According to r²SCAN, dilute-limit S incorporation in triclinic CoNi7Si8 in P-1, no. 2 has a heat of solution of S on Si's site of 0.56 eV, a heat of solution of S on Si's site at saturation of 1.54 eV and a change of volume by one atom of S on Si's site of 1.6 Å³.